## Ga2B5N6P in R3m, #160, (0001) in-plane biaxial strain of -1%
DFT-PBEsol results
DOS near E_F (about ±0.4 eV): 0.054 states/eV per atom
strain-induced change in total energy: 2.623 meV atom⁻¹
half-trace of the in-plane stress tensor (compression negative): -5.167 GPa